Calculated properties

formula, symmetry, method, result, observed
KCsTe, F-43m, LDA, calculated smallest direct gap 2.238 eV, -
rock-salt SnTe, Fm-3m, PET-OMAD-S (machine-learned potential), bulk modulus 44 GPa, "bulk modulus = 43.5 GPa (cubic, 300 K)"